Calculated properties

crystal, system, functional, remark, nuclear quadrupole coupling constant C_Q of ⁷¹Ga [MHz], asymmetry parameter η of the electric field gradient tensor
"a-InGaZnO₄ (low density, 5.53 g/cc)", "Ga atom (neighbours O at 1.83, 1.84 and 1.88 Å; H at 1.65 Å; nearest metal In at 3.02 Å; 1.65 Å from the defect) at an O vacancy holding one H (charge +1; as H on metal; the missing O was bonded to 2 In, 1 Ga and 1 Zn; nearest metals Ga at 1.8 Å, In at 2.2 Å, In at 2.6 Å, Zn at 3.6 Å and Zn at 3.7 Å)", LAK on r2SCAN geometries, such values missed their lab check; a learned potential made the glass; includes a lasting rearrangement of the glass, 12.9, 0.77